First-principles data

- m-HfO2, Cu-In pair (Cu_i–In_Hf), lowest formation energy configuration for each q: DD-r2SCAN (remark: not checked against measurements) minimum principal component of the elastic dipole tensor for q = 0 (positive = expansive) 7.3 eV, intermediate eigenvalue of the elastic dipole tensor in charge state 0 (positive for lattice expansion) 9.4 eV, highest principal component of the elastic dipole tensor, P_max (charge state 0, positive for expansion of the host) 14.4 eV
- alpha-Al2O3 (R-3c), interstitial Au, in the lowest form on its migration path: hybrid DFT (HSE06) (remark: not checked against measurements) minimum principal component of the elastic dipole tensor, charge state +1, Fermi level at the valence band maximum (positive for expansion) 29.3 eV, P2 (principal elastic dipole components ordered P1 ≤ P2 ≤ P3, positive = expansive), q = +1, EF = E_VBM 33.5 eV, largest principal value of the elastic dipole tensor in charge state +1 with the Fermi level at the VBM (positive for lattice expansion) 51.8 eV
- hexagonal GaN, Be-B pair (Be_i–B_Ga), lowest formation energy configuration for each q: hybrid DFT (HSE06) (remark: not checked against measurements) minimum principal component of the elastic dipole tensor, charge state +2, Fermi level at the valence band maximum (positive for expansion) -10.9 eV, P2 (principal elastic dipole components ordered P1 ≤ P2 ≤ P3, positive = expansive), q = +2, EF = E_VBM -3.8 eV, largest principal value of the elastic dipole tensor in charge state +2 with the Fermi level at the VBM (positive for lattice expansion) 8.1 eV